Calculated properties

With DFT-r2SCAN, we obtain for the Al_{Zr}–N_{O} complex in monoclinic zirconia in P2_1/c (O site (3 × Zr, 2.05–2.16 Å), q = +2) (remark: such values missed their lab check, which had only other elements) an initial-state Zr 3d binding-energy shift from the perfect crystal (one atom 2.7 Å from the defect's centre) of 0.38 eV, an initial-state Zr 3d binding-energy shift from the perfect crystal (one atom 3.4 Å from the defect's centre) of 0.49 eV and an initial-state Zr 3d binding-energy shift from the perfect crystal (mean over 2 atoms 3.7 Å from the defect's centre) of 0.52 eV.